G-phase Ti₆Ni₇Al₁₆, substitutional Sn impurity at the Al site (12-fold site), site fraction 1/16 / GGA-PBEsol / substitution energy 1.0 eV